Calculations on Sr2ZrMnO6 (Fm-3m) with PBEsol (remark: not the ground state) yield a total magnetic moment per atom of 0.30 μB/atom.